First-principles data

According to r²SCAN, interstitial H in amorphous In-Sn-Zn oxide (In:Sn:Zn = 4:1:1) (150-atom sample no. 3) (remark: a learned potential made the glass; not checked against measurements) has a mean relative energy of all O-site configurations vs. the lowest-energy structure found, charge +1 of 0.84 eV and a standard deviation of the O-site energies, all sites, +1 charge state of 0.42 eV.

At the r²SCAN level, interstitial H in amorphous In-Sn-O with an In/Sn atomic ratio of 9/1 (153-atom cell, configuration 2) (remark: a learned potential made the glass; not checked against measurements) shows a mean relative energy of all O-site configurations vs. the lowest-energy structure found, charge +1 of 0.74 eV and a standard deviation of the O-site energies, all sites, +1 charge state of 0.38 eV.